DFT results

- Li-Cu-Au compound LiCuAu2 in P4/mmm: r2SCAN meta-GGA avg. Bader vol. (Li) 3.1 Å3, avg. Bader vol. (Cu) 11.9 Å3, avg. Bader vol. (Au) 21.5 Å3
- Eu5Si3H in I422: r2SCAN meta-GGA n(H 1s) per atom summed over filled states 1.1, EF-referenced center of mass of the occupied H 1s partial DOS -4.18 eV
- BaY2O4 in Pnma: r2SCAN meta-GGA average Ba Bader charge 1.51 e, average Y Bader charge 2.19 e, average O Bader charge -1.47 e
- Pt-Zn compound Pt2Zn in C2/m: r2SCAN meta-GGA D(EF) 0.52 per eV per atom
- Co3NiB4 (cobalt nickel boride) in Pm: r2SCAN meta-GGA G 151 GPa, E 390 GPa, Poisson's ratio 0.29, theoretical density 7.56 g/cm³, bulk modulus of elasticity 311 GPa, universal anisotropy factor AU 0.31
- Cr-Pd-Pt compound Cr2Pd9Pt in P4/mmm: r2SCAN meta-GGA dNN(Cr–Pd) 2.73 Å, closest Pd–Pd contact distance 2.74 Å, dNN(Pd–Pt) 2.75 Å
- ZrSb in Cmcm: r2SCAN meta-GGA formation energy per atom -0.81 eV per atom
- CsLi2NbS4 (cesium lithium niobium sulfide) in I-42m: r2SCAN+rVV10 electron eff. mass (ab plane) 2.3 m_e, electron effective mass along c 0.96 m_e
- V-Mn-Ga compound VMn5Ga2 in I4/mmm: r2SCAN meta-GGA hyperbolic bandwidth 0.00 eV, mean imaginary part of the interband dielectric function from 800 to 2500 nm 28
- Rb3NaZn2F8 in P-3m1: HSE06 hybrid DFT calculated energy band gap 7.16 eV
- Ca-Au-Zn compound CaAu2Zn10 in Fmmm: r2SCAN meta-GGA closest Zn–Zn contact distance 2.54 Å, dNN(Au–Zn) 2.65 Å, dNN(Ca–Zn) 3.16 Å
- KGdGeSe4 in P21: r2SCAN+rVV10 electron DOS mass mde 3.0 m_e, conduction band effective density of states Nc at room temperature 1.3e+20 cm^-3, energy distance to the next-lowest conduction band with the same spin orientation 0.16 eV, hole effective mass mp* 0.73 m_e, hole density-of-states effective mass 1.6 m_e, effective density of states in the valence band at room temperature 5e+19 cm^-3
- LiMnSnS4 (lithium manganese tin sulfide) in Imma: r2SCAN meta-GGA zz component of the Li electric-field-gradient tensor in its principal axis system 0.00 ×10²¹ V/m², zz component of the Mn electric-field-gradient tensor in its principal axis system 0.82 ×10²¹ V/m², (Vxx − Vyy)/Vzz at the Mn site 0.93, absolute value of eQV_zz/h at the manganese nucleus 6.51 MHz, Mn NQR frequency ν_NQR (highest line) 1.74 MHz, zz component of the Sn electric-field-gradient tensor in its principal axis system 7.29 ×10²¹ V/m²
- Mn5Co6As (manganese cobalt arsenide) in Immm: r2SCAN meta-GGA As local moment -0.04 Bohr magnetons
- LiCdN (lithium cadmium nitride) in R3m: r2SCAN meta-GGA atomic volume 14.6 Å³/atom
- Ca7TaSi2N9 in P21/m: r2SCAN meta-GGA cohesive energy with SOC 5.34 eV per atom